DFT results

Ag₉Al₂Mg in P4/mmm by r2SCAN -> mean Bader basin volume (Mg) 6.2 Å³, mean Bader basin volume (Ag) 19.2 Å³, mean Bader basin volume (Al) 12.1 Å³
VNiGa2 in P4/mmm by r2SCAN -> mean Bader basin volume (V) 10.6 Å³, mean Bader basin volume (Ni) 13.4 Å³, mean Bader basin volume (Ga) 14.0 Å³
Y2Ni3RhSi4 in P-4m2 by r2SCAN -> mean Bader basin volume (Y) 14.2 Å³, mean Bader basin volume (Ni) 14.7 Å³, mean Bader basin volume (Rh) 19.4 Å³, mean Bader basin volume (Si) 14.5 Å³
GaNZr₃ in Cmcm by r2SCAN -> mean Bader basin volume (Zr) 16.1 Å³, mean Bader basin volume (Ga) 24.8 Å³, mean Bader basin volume (N) 12.6 Å³
SrIrZnSn in R3m by r2SCAN -> mean Bader basin volume (Sr) 20.9 Å³, mean Bader basin volume (Ir) 29.5 Å³, mean Bader basin volume (Zn) 17.2 Å³, mean Bader basin volume (Sn) 29.0 Å³
Br₂PdS₆ in P1̄ by r2SCAN+rVV10 -> mean Bader basin volume (Pd) 18.0 Å³, mean Bader basin volume (S) 21.9 Å³, mean Bader basin volume (Br) 31.8 Å³
rhombohedral CNi₃ by r2SCAN -> mean Bader basin volume (Ni) 10.2 Å³, mean Bader basin volume (C) 7.6 Å³
AgNb₁₃O₃₃ in C2 by r2SCAN -> mean Bader basin volume (Ag) 23.2 Å³, mean Bader basin volume (Nb) 9.4 Å³, mean Bader basin volume (O) 15.2 Å³
Ba2Cd(OH)6 in P21/c by r2SCAN -> mean Bader basin volume (Ba) 23.6 Å³, mean Bader basin volume (Cd) 14.6 Å³, mean Bader basin volume (O) 15.9 Å³, mean Bader basin volume (H) 2.3 Å³
CuFe₄Zr in F4̄3m by r2SCAN -> mean Bader basin volume (Zr) 13.6 Å³, mean Bader basin volume (Fe) 13.4 Å³, mean Bader basin volume (Cu) 14.5 Å³
AsLa₂P₃Pt₄ in P4̄m2 by r2SCAN -> mean Bader basin volume (La) 20.1 Å³, mean Bader basin volume (Pt) 20.1 Å³, mean Bader basin volume (As) 16.2 Å³, mean Bader basin volume (P) 16.0 Å³
As₂O₁₆Rb₄U₃ in P2₁/m by r2SCAN -> mean Bader basin volume (Rb) 26.7 Å³, mean Bader basin volume (U) 14.3 Å³, mean Bader basin volume (As) 8.0 Å³, mean Bader basin volume (O) 16.3 Å³
Ni₂Ti₄Zr in Cmmm by r2SCAN -> mean Bader basin volume (Zr) 17.8 Å³, mean Bader basin volume (Ti) 13.7 Å³, mean Bader basin volume (Ni) 20.2 Å³
BaCFe in P4/nmm by r2SCAN+rVV10 -> mean Bader basin volume (Ba) 37.2 Å³, mean Bader basin volume (Fe) 9.8 Å³, mean Bader basin volume (C) 14.1 Å³
Au₇Pt₅Sr in Imm2 by r2SCAN -> mean Bader basin volume (Sr) 17.1 Å³, mean Bader basin volume (Pt) 17.6 Å³, mean Bader basin volume (Au) 19.1 Å³
FePt₁₅Zn₄ in P4/mmm by r2SCAN -> mean Bader basin volume (Fe) 9.4 Å³, mean Bader basin volume (Pt) 16.4 Å³, mean Bader basin volume (Zn) 9.7 Å³
Y2Ir4ZnGe3 in P-4m2 by r2SCAN -> mean Bader basin volume (Y) 15.0 Å³, mean Bader basin volume (Ir) 22.6 Å³, mean Bader basin volume (Zn) 12.5 Å³, mean Bader basin volume (Ge) 14.5 Å³
CuMgPt₆ in Fm3̄m by r2SCAN -> mean Bader basin volume (Mg) 4.8 Å³, mean Bader basin volume (Pt) 17.3 Å³, mean Bader basin volume (Cu) 10.1 Å³
S₉Sb₄Sr₃ in Pna2₁ by r2SCAN+rVV10 -> mean Bader basin volume (Sr) 18.5 Å³, mean Bader basin volume (Sb) 21.9 Å³, mean Bader basin volume (S) 28.6 Å³
HfKMnS₃ in Cmcm by r2SCAN -> mean Bader basin volume (K) 20.9 Å³, mean Bader basin volume (Mn) 12.3 Å³, mean Bader basin volume (Hf) 13.0 Å³, mean Bader basin volume (S) 28.9 Å³
PSZr in P4/nmm by r2SCAN -> mean Bader basin volume (Zr) 12.5 Å³, mean Bader basin volume (P) 17.0 Å³, mean Bader basin volume (S) 21.6 Å³
CaFe₃O₁₂Si₄ in C2 by r2SCAN+U -> mean Bader basin volume (Ca) 11.3 Å³, mean Bader basin volume (Fe) 10.0 Å³, mean Bader basin volume (Si) 2.8 Å³, mean Bader basin volume (O) 14.3 Å³
FeRh2Pd in R-3m by r2SCAN -> mean Bader basin volume (Fe) 10.5 Å³, mean Bader basin volume (Rh) 15.1 Å³, mean Bader basin volume (Pd) 14.8 Å³
MnNbTe₅ in P2₁/m by r2SCAN+rVV10 -> mean Bader basin volume (Mn) 12.6 Å³, mean Bader basin volume (Nb) 14.9 Å³, mean Bader basin volume (Te) 33.5 Å³
PbBiVO5 in P-1 by r2SCAN -> mean Bader basin volume (Pb) 21.1 Å³, mean Bader basin volume (Bi) 21.1 Å³, mean Bader basin volume (V) 7.6 Å³, mean Bader basin volume (O) 15.9 Å³
C₁₂H₃₂CuLi₂O₁₈ in P1 by r2SCAN+rVV10 -> mean Bader basin volume (Li) 3.0 Å³, mean Bader basin volume (Cu) 11.4 Å³, mean Bader basin volume (H) 3.7 Å³, mean Bader basin volume (C) 6.3 Å³, mean Bader basin volume (O) 16.2 Å³
OY₄ in C2/c by r2SCAN+rVV10 -> mean Bader basin volume (Y) 32.4 Å³, mean Bader basin volume (O) 14.1 Å³
AuGeHf₄N₂ in P6̄m2 by r2SCAN -> mean Bader basin volume (Hf) 13.2 Å³, mean Bader basin volume (Au) 25.1 Å³, mean Bader basin volume (Ge) 22.2 Å³, mean Bader basin volume (N) 12.0 Å³
KSrAsO₄·8H₂O in I4₁md by r2SCAN -> mean Bader basin volume (K) 19.2 Å³, mean Bader basin volume (Sr) 17.1 Å³, mean Bader basin volume (H) 1.8 Å³, mean Bader basin volume (As) 8.3 Å³, mean Bader basin volume (O) 18.0 Å³
Cu₅GaZn₄ in P4/mmm by r2SCAN -> mean Bader basin volume (Cu) 12.7 Å³, mean Bader basin volume (Zn) 12.2 Å³, mean Bader basin volume (Ga) 13.6 Å³
C5H9N9O2S in P-1 by r2SCAN+rVV10 -> mean Bader basin volume (C) 8.5 Å³, mean Bader basin volume (H) 4.4 Å³, mean Bader basin volume (O) 15.2 Å³, mean Bader basin volume (N) 13.0 Å³, mean Bader basin volume (S) 15.5 Å³
I₄Mn₃O₄Sb₂ in Cmce by r2SCAN+U+rVV10 -> mean Bader basin volume (Mn) 12.6 Å³, mean Bader basin volume (Sb) 23.9 Å³, mean Bader basin volume (O) 15.0 Å³, mean Bader basin volume (I) 46.3 Å³